First-principles data

With HSE06, we obtain for a neutral Zr vacancy (12-fold site) in Zr6FeZn (space group C2/m) (32-atom cell, from the pure elements) (remark: doubtful: it includes the strain energy of another functional's geometry) an E_f of 2.27 eV.
Calculations on the (11-20) surface of ScZrSnC (space group P63mc) (8.3 Å film) with HSE06 yield a workfunction of 3.27 eV.
Calculations on GeSbTe3 (space group R-3) with PET-OMat-S+D3(BJ) (machine-learned potential) yield an average volume per atom of 31.3 Å³/atom.
With PET-OMAD-S (machine-learned potential), we obtain for Pd8Pt (space group I4/mmm) an elastic tensor component C44 of 68.25 GPa, a Poisson's ratio from the Hill-averaged bulk and shear moduli of 0.411, a polycrystalline longitudinal sound velocity of 4.486 km s⁻¹, a speed of sound (shear waves, polycrystal) of 1.743 km s⁻¹ and a Debye temperature from elastic wave velocities of 240.9 K.
Calculations on a Hg-on-In substitution (site 4 of 4) in In9LaCa2 (space group P4/mmm) (site fraction 1/18) with r2SCAN yield a lattice parameter along the a axis of 4.720 Å, a c-axis lattice parameter of 14.04 Å, an average distance from the impurity site to the 12 nearest atoms of 3.330 Å and an atomic volume change ΔΩ/Ω0 of -0.215 %.
With r2SCAN, we obtain for a Nb-on-Y substitution in M'-yttrium tantalate (space group P2/c) (site fraction 1/4) a substitution energy of 5.37 eV.
With SCAN, we obtain for CdKRbSi (space group Amm2) an average volume per atom of 34.6 Å³/atom.
Calculations on a Ga-on-Si substitution (site 1 of 2) in AgLaCaSi3 (space group Fmmm) (site fraction 1/12) with HSE06 yield a substitution energy of -0.04 eV.